Calculated properties

At the PBEsol level, YPd (Pm-3m) shows a G_VRH of 35.09 GPa, a polycrystalline Young's modulus (Hill) of 94.30 GPa, a Voigt-Reuss-Hill Poisson ratio ν_VRH of 0.344, a v_L (polycrystal) of 4.337 km s⁻¹, a v_t (polycrystal) of 2.118 km s⁻¹ and an elastic Debye temperature θ_D of 257.9 K. According to PET-OMat-S (machine-learned potential), L12 Pt3Ni (Pm-3m, No. 221) has a G_VRH of 74.72 GPa, a polycrystalline Young's modulus (Hill) of 201.7 GPa, an elastic stiffness coefficient c11 of 295.4 GPa, an elastic stiffness coefficient c12 of 188.0 GPa, an elastic stiffness coefficient c44 of 93.19 GPa and a Voigt-Reuss-Hill Poisson ratio ν_VRH of 0.350. At the SevenNet-0 (machine-learned potential) level, Nb2ScLaSi2 (Ima2, No. 46) (remark: doubtful: it relaxed to a cell whose proportions differ from the given one's by over 8%) shows a G_VRH of 17.23 GPa, a polycrystalline Young's modulus (Hill) of 48.69 GPa, a Voigt-Reuss-Hill Poisson ratio ν_VRH of 0.412, a v_L (polycrystal) of 4.526 km s⁻¹, a v_t (polycrystal) of 1.747 km s⁻¹ and an elastic Debye temperature θ_D of 214.2 K. According to PET-OMat-S (machine-learned potential), Ru8W (I4/mmm, No. 139) has a G_VRH of 150.2 GPa, a polycrystalline Young's modulus (Hill) of 383.8 GPa, an elastic stiffness coefficient c11 of 528.9 GPa, an elastic stiffness coefficient c12 of 108.7 GPa, an elastic stiffness coefficient c13 of 227.1 GPa and an elastic stiffness coefficient c33 of 406.3 GPa. According to EAM (force field), PdCu2Al (P4/mmm) (remark: doubtful: it relaxed to a cell whose proportions differ from the given one's by over 8%) has a G_VRH of 31.46 GPa, a polycrystalline Young's modulus (Hill) of 86.49 GPa, an elastic stiffness coefficient c11 of 146.8 GPa, an elastic stiffness coefficient c12 of 96.83 GPa, an elastic stiffness coefficient c13 of 107.2 GPa and an elastic stiffness coefficient c33 of 122.3 GPa. At the MACE-MPA-0+D3(BJ) (machine-learned potential) level, Cu2SrGeSe4 (P3221, No. 154) shows a G_VRH of 21.13 GPa, a polycrystalline Young's modulus (Hill) of 55.58 GPa, an elastic stiffness coefficient c11 of 76.39 GPa, an elastic stiffness coefficient c12 of 32.88 GPa, an elastic stiffness coefficient c13 of 37.36 GPa and an elastic stiffness coefficient c33 of 84.57 GPa. According to PBEsol, Pd3W (Pm-3n, No. 223) (keeping the WNi3 lattice) has a G_VRH of 134.0 GPa, a polycrystalline Young's modulus (Hill) of 378.3 GPa, an elastic stiffness coefficient c11 of 1277 GPa, an elastic stiffness coefficient c12 of 430.7 GPa, an elastic stiffness coefficient c44 of 45.87 GPa and a Voigt-Reuss-Hill Poisson ratio ν_VRH of 0.411. At the SevenNet-0 (machine-learned potential) level, CaScSeS (R3m) shows a G_VRH of 31.75 GPa, a polycrystalline Young's modulus (Hill) of 82.16 GPa, an elastic stiffness coefficient c11 of 108.3 GPa, an elastic stiffness coefficient c12 of 44.25 GPa, an elastic stiffness coefficient c13 of 48.79 GPa and an elastic stiffness coefficient c33 of 97.30 GPa. According to Stillinger-Weber (force field), Zn4SSe2Te (R3m, No. 160) has a G_VRH of 36.11 GPa, a polycrystalline Young's modulus (Hill) of 95.32 GPa, an elastic stiffness coefficient c11 of 153.4 GPa, an elastic stiffness coefficient c12 of 71.66 GPa, an elastic stiffness coefficient c13 of 55.56 GPa and an elastic stiffness coefficient c33 of 128.1 GPa. According to SevenNet-0 (machine-learned potential), ZnPt6W (P4/mmm, No. 123) has a G_VRH of 50.01 GPa, a polycrystalline Young's modulus (Hill) of 139.1 GPa, an elastic stiffness coefficient c11 of 257.6 GPa, an elastic stiffness coefficient c12 of 191.1 GPa, an elastic stiffness coefficient c13 of 193.8 GPa and an elastic stiffness coefficient c33 of 242.9 GPa. At the PET-MAD-S 1.6 (machine-learned potential) level, Tl2PdF6 (P-3m1, No. 164) shows a G_VRH of 13.88 GPa, a polycrystalline Young's modulus (Hill) of 35.92 GPa, an elastic stiffness coefficient c11 of 57.34 GPa, an elastic stiffness coefficient c12 of 25.14 GPa, an elastic stiffness coefficient c13 of 15.51 GPa and an elastic stiffness coefficient c33 of 41.27 GPa. According to SevenNet-0 (machine-learned potential), Cs2AuP (Cmcm) (remark: doubtful: it relaxed to a cell whose proportions differ from the given one's by over 8%) has a G_VRH of 4.88 GPa, a polycrystalline Young's modulus (Hill) of 13.16 GPa, a Voigt-Reuss-Hill Poisson ratio ν_VRH of 0.347, a v_L (polycrystal) of 1.927 km s⁻¹, a v_t (polycrystal) of 0.932 km s⁻¹ and an elastic Debye temperature θ_D of 94.05 K.